Compound, Space group, Case, Functional, Remark, Result
Al5GaNi6, "Cmmm, orthorhombic", -, HISS, -, electronic density of states near the Fermi level (within about 0.4 eV) 0.284 states/eV per atom
L12 Ni3Pt, -, -, LDA, -, electronic density of states near the Fermi level (within about 0.4 eV) 1.587 states/eV per atom; DOS spin polarization near E_F -49.16 %; maximum spin magnetic moment on a single atom 0.677 Bohr magnetons
AlScZr2, "P4/mmm, tetragonal", "Hf(Zr), site fraction 1/16", HISS, -, electronic density of states near the Fermi level (within about 0.4 eV) 0.842 states/eV per atom
TiRu3P2, Pmc21, "neutral Ru-on-P antisite (next to 8 Ru and 1 Ti), 24-atom cell", HISS, -, electronic density of states near the Fermi level (within about 0.4 eV) 0.253 states/eV per atom
Ag2AlZn5, "I4/mmm, tetragonal", "neutral V(Zn) (next to 4 Ag and 8 Zn), supercell of 32 atoms", r2SCAN, -, electronic density of states near the Fermi level (within about 0.4 eV) 0.282 states/eV per atom
AgMgY2, "Fm-3m, cubic", "Au(Ag), site fraction 1/8", r²SCAN+D3(BJ)+SOC, -, electronic density of states near the Fermi level (within about 0.4 eV) 0.858 states/eV per atom
NNb3Si, "Cmcm, orthorhombic", -, HSE12s, "doubtful: the average over energy may be far from the value at the Fermi level itself, and can even change the other way", electronic density of states near the Fermi level (within about 0.4 eV) 0.349 states/eV per atom
MoNb4S10, "R3m, rhombohedral", "neutral V(Nb) (site 3 of 4), supercell of 45 atoms", r²SCAN+D3(BJ), -, electronic density of states near the Fermi level (within about 0.4 eV) 0.472 states/eV per atom
Mo6Ta, "R-3, rhombohedral", "Nb(Ta), site fraction 1/5", HISS, -, electronic density of states near the Fermi level (within about 0.4 eV) 0.377 states/eV per atom
Hf5GaSb3, P63/mcm, -, r2SCAN, -, electronic density of states near the Fermi level (within about 0.4 eV) 0.376 states/eV per atom
Zn2Pt16Si9, P1, far pair, vdW-DF-cx, -, electronic density of states near the Fermi level (within about 0.4 eV) 0.254 states/eV per atom
CoTi2, "I4/mcm, tetragonal", "neutral V(Ti), supercell of 24 atoms", r2SCAN, -, electronic density of states near the Fermi level (within about 0.4 eV) 1.163 states/eV per atom
LaZnSi, P63/mmc, -, r²SCAN+SOC, -, electronic density of states near the Fermi level (within about 0.4 eV) 0.560 states/eV per atom
PdScY, "P31m, trigonal", "neutral V(Pd) (9-fold site), supercell of 27 atoms", r²SCAN+D3(BJ)-ATM, -, electronic density of states near the Fermi level (within about 0.4 eV) 1.082 states/eV per atom
AuCu7In, "Imm2, orthorhombic", -, r2SCAN, -, electronic density of states near the Fermi level (within about 0.4 eV) 0.293 states/eV per atom
Zr2PtGa2, P4/mbm, "neutral Zr-on-Ga antisite, 30-atom cell", HSE06, -, electronic density of states near the Fermi level (within about 0.4 eV) 0.343 states/eV per atom
Ni2OTi4, "Fd-3m, cubic", "Cu(Ni), site fraction 1/8", PBEsol, -, electronic density of states near the Fermi level (within about 0.4 eV) 1.067 states/eV per atom; DOS spin polarization near E_F 2.09 %; net spin magnetic moment per cell 2.181 Bohr magnetons; maximum spin magnetic moment on a single atom 0.140 Bohr magnetons
AsIn2Pd3, "Cmc2_1, orthorhombic", -, optPBE-vdW, -, electronic density of states near the Fermi level (within about 0.4 eV) 0.440 states/eV per atom
AuPd9Sn2, "P4/mmm, tetragonal", "neutral V(Pd) (site 2 of 4), supercell of 24 atoms", HSE12s, -, electronic density of states near the Fermi level (within about 0.4 eV) 0.460 states/eV per atom
BaCuSi, "P2_13, cubic", -, rev-vdW-DF2, -, electronic density of states near the Fermi level (within about 0.4 eV) 0.551 states/eV per atom
AuLa2PtZn4, "Amm2, orthorhombic", "Cu(Pt), site fraction 1/4", WC, -, electronic density of states near the Fermi level (within about 0.4 eV) 0.574 states/eV per atom
Al3Ga2SnSr5, "P-6m2, hexagonal", "Si(Ga), site fraction 1/6", HSE06, -, electronic density of states near the Fermi level (within about 0.4 eV) 0.265 states/eV per atom
Cr4GaNb, "F-43m, cubic", "Si(Ga), site fraction 1/4", mBEEF, -, electronic density of states near the Fermi level (within about 0.4 eV) 0.552 states/eV per atom
GeMoSi7W3, "Imm2, orthorhombic", -, HSE12s, -, electronic density of states near the Fermi level (within about 0.4 eV) 0.073 states/eV per atom
RuPd3Si3Ge, Pm, -, revTPSS, -, electronic density of states near the Fermi level (within about 0.4 eV) 0.292 states/eV per atom
AuFe2Hf5, "I4/mcm, tetragonal", "neutral Fe(Au), supercell of 32 atoms", mBEEF, -, electronic density of states near the Fermi level (within about 0.4 eV) 0.893 states/eV per atom
Al2LaZn2, "I4/mmm, tetragonal", "Ge(Al), site fraction 1/10", AM05, -, electronic density of states near the Fermi level (within about 0.4 eV) 0.300 states/eV per atom
Ca2Ir3ZnGa4, P-4m2, -, r2SCAN, -, electronic density of states near the Fermi level (within about 0.4 eV) 0.436 states/eV per atom
Al3Ga4Sr2Zn, "P-4m2, tetragonal", "neutral V(Ga) (site 1 of 3), supercell of 30 atoms", PBEsol, -, electronic density of states near the Fermi level (within about 0.4 eV) 0.304 states/eV per atom
Cu3RuZn4, "P4/mmm, tetragonal", "neutral Ru(Zn), supercell of 32 atoms", PBEsol, -, electronic density of states near the Fermi level (within about 0.4 eV) 0.419 states/eV per atom
BCaCuNi3, "P6/mmm, hexagonal", "Zn(Cu), site fraction 1/6", PBEsol, -, electronic density of states near the Fermi level (within about 0.4 eV) 0.380 states/eV per atom
Te, "Pm-3m, cubic", -, PBEsol+D3(BJ), -, electronic density of states near the Fermi level (within about 0.4 eV) 0.596 states/eV per atom